{"compound": "HfAgSi2", "space_group": "P4/nmm", "method": "OFR2", "ΔHf [eV atom⁻¹]": -0.3}
{"compound": "HfNi2Si2", "space_group": "I4/mmm", "system": "+1.5% uniaxial strain parallel to [100]", "method": "DFT-HSE06", "near-Fermi-level density of states (DOS, window half-width ≈ 0.2 eV) [states/eV per atom]": 0.317}
{"compound": "Pd2CuSn4", "space_group": "C2/m", "method": "MACE-MPA-0 (machine-learned potential)", "ΔHf [eV atom⁻¹]": -0.3}
{"compound": "S", "space_group": "C2/c", "system": "2 GPa", "method": "r2SCAN+D3(BJ)", "orientationally averaged effective hole mass (harmonic average) [m0]": 1.466}
{"compound": "demicheleite-(Br) (BiSBr)", "system": "biaxial ε∥ = +3.6%, (010) plane", "method": "rev-vdW-DF2", "remark": "doubtful", "orientationally averaged effective hole mass (harmonic average) [m0]": 1.188}
{"compound": "La4PSe3", "space_group": "I4/mmm", "method": "DFT-PBEsol", "lowest q = 0 optical phonon frequency ν_opt (minus sign if imaginary) [cm-1]": 73.00}
{"compound": "Au3BiSe4", "space_group": "I-42m", "method": "SCAN+rVV10", "theoretical band-gap energy [eV]": 0.0}
{"compound": "Al2SeS", "space_group": "P-3m1", "method": "LDA (VWN)", "theoretical band-gap energy [eV]": 1.2}